- 3C-SiC [F-43m], Zn on C's site, charge +4, Zn relaxed off the site, like an interstitial beside a vacancy, no free-carrier scattering, 1e20 defects/cm³, 300 K, relaxation-time approximation: r²SCAN + T-matrix and Boltzmann transport (remark: this method missed its lab check on dopants that give free carriers; the defect's scattering is probably a little low; may not be converged in the phonon mesh) phonon frequency at 50% thermal conductivity accumulation 1.9 THz, mean free path below which phonons carry 50% of the heat 3700 nm
- cubic diamond (C), substitutional tellurium, charge +2, no free-carrier scattering, 1e20 defects/cm³, 300 K, relaxation-time approximation: r²SCAN + T-matrix and Boltzmann transport (remark: this method missed its lab check on dopants that give free carriers) phonon frequency at 50% thermal conductivity accumulation 13 THz, mean free path below which phonons carry 50% of the heat 110 nm